Calculated properties

With r2SCAN+rVV10, we obtain for monolayer H-WSTe (S–W–Te, S side down) stacked on monolayer WSe2 in the AbA CbC configuration (bottom-up stacking notation, uppercase anions, strained into a commensurate 1×1 cell) (remark: not checked against measurements) a theoretical band gap of 0.75 eV.